First-principles data

- PdAsTe$_{4}$ (P2/m, No. 10): r2SCAN+rVV10 reflectance (450 nm) 56 %, reflectance (550 nm) 56 %, reflectance (633 nm) 58 %, reflectance (650 nm) 59 %
- ScHgRbF$_{6}$ (P312, No. 149): r²SCAN theoretical least direct gap with spin-orbit coupling 3.87 eV
- Ru$_{2}$MnAs (Fm-3m, No. 225): r²SCAN mean Bader basin volume (Mn) 9.6 Å³, mean Bader basin volume (Ru) 15.3 Å³, mean Bader basin volume (As) 13.9 Å³
- InAg$_{2}$SrGe (Imm2, No. 44): r²SCAN electrons per atom (filled shells, Ge 4s) 1.5, band centre from the Fermi level (filled shells, Ge 4s) -8.46 eV, electrons per atom (filled shells, Ge 4p) 3.5, band centre from the Fermi level (filled shells, Ge 4p) -2.49 eV
- AuSr$_{2}$GeSi$_{2}$ (Fmmm, No. 69): r²SCAN mean Bader basin volume (Sr) 19.4 Å³, mean Bader basin volume (Au) 30.5 Å³, mean Bader basin volume (Ge) 27.1 Å³, mean Bader basin volume (Si) 23.9 Å³
- AgY$_{2}$LiSe$_{4}$ (P2/m, No. 10): r²SCAN distance to the next valence band 0.00 eV
- TiCr$_{2}$Rb$_{2}$Se$_{6}$ (C2/m, No. 12): r2SCAN+rVV10 mean Bader basin volume (Rb) 27.8 Å³, mean Bader basin volume (Cr) 10.7 Å³, mean Bader basin volume (Ti) 9.7 Å³, mean Bader basin volume (Se) 31.7 Å³
- Ce$_{2}$Cs$_{5}$Cl$_{12}$ (C2/m, No. 12): r2SCAN+U net magnetic moment 0.05 μB/atom